RPBE//rev-vdW-DF2 run on adsorbed CO2 on ε-TaN(10-11) (N termination) (remark: the same calculation in rev-vdW-DF2 missed its lab check on binding energies) finished: harmonic-oscillator adsorption free energy at 10 Pa, 200 °C = -0.35 eV, harmonic-oscillator adsorption free energy at 10 Pa, 300 °C = -0.10 eV, harmonic-oscillator adsorption free energy at 10 Pa, 400 °C = 0.16 eV
r²SCAN run on HfZrO4 (space group Pc), Pt migration by the interstitial mechanism, an ordered alloy, path: the lowest for long-range travel along one line, charge +2 (remark: a rival form or path lies close; not checked against measurements) finished: lowest principal component of the activation elastic dipole tensor, transition state minus the orientation average of the ground state (positive if the crystal expands) = -14.9 eV, middle principal value of the elastic dipole difference between the transition state and the orientational average of the ground state, positive for expansion = 6.2 eV, ΔP_max, largest principal elastic dipole of the transition state after subtracting the orientation-averaged ground-state dipole (positive for dilatation of the crystal) = 26.1 eV